DFT results

r2SCAN+D3(BJ) run on AsCl₂FO [P2₁/c], under 4 GPa pressure (remark: doubtful) finished: hole effective mass (harmonic mean over directions) = 5.461 m0